Computed values

## Ir5Zr4Mg [P4/mmm]
DFT-r2SCAN results
bulk modulus: 186 GPa

## CaLaPd4Ga2 [P-6m2]
DFT-r2SCAN results
wavelength (dip in reflectance): 510 nm
reflectance (dip in reflectance): 40 %

## KThSb2Se6 [P21/c]
r²SCAN+rVV10 results
electron mass (at 14° from the normal to the bc plane): 0.19 m_e
electron mass (at 14° from c): 1.3 m_e
electron mass (along b): 11 m_e

## Sn2GaSc6 [P-62m]
DFT-r2SCAN results
colour CIELAB (L*): 75
colour CIELAB (a*): 4
colour CIELAB (b*): 6
colour CIELAB (C*): 7